Calculated properties

At the r²SCAN+D3(BJ) level, monoclinic C16H10ZnN4S4 (space group C2) (+2% biaxial strain in the (010) plane) shows a longest distance from H to its first shell of neighbours of 1.083 Å and a strain normal to the (010) plane of -1.891 %.
At the r²SCAN+D3(BJ) level, triclinic C10H4N2S2 (space group P-1) (at 4 GPa) shows a longest distance from H to its first shell of neighbours of 1.080 Å and a change in volume of -15.58 %.
According to HSE06+D3, monoclinic C8H10 (space group P21/c) (at 2 GPa) has a longest distance from H to its first shell of neighbours of 1.092 Å and a change in volume of -12.66 %.
According to r²SCAN+D3(BJ), triclinic C20H10N2 (space group P-1) (at 1.5 GPa) has a longest distance from H to its first shell of neighbours of 1.084 Å and a change in volume of -8.269 %.
According to HSE06+D3, monoclinic C8H8N4O2 (space group P21/c) (at 1 GPa) has a longest distance from H to its first shell of neighbours of 1.093 Å and a change in volume of -5.329 %.
At the r²SCAN+rVV10 level, C3H6MoN2O6 (space group P21/m) (at 1.5 GPa) shows a longest distance from H to its first shell of neighbours of 1.076 Å and a change in volume of -6.002 %.
At the HSE06+D3 level, triclinic C6H4F8N2O6 (space group P-1) shows a longest distance from H to its first shell of neighbours of 1.091 Å.
At the HSE06+D3 level, monoclinic C7H8S (space group P21) (at 2 GPa) shows a longest distance from H to its first shell of neighbours of 1.345 Å and a change in volume of -13.54 %.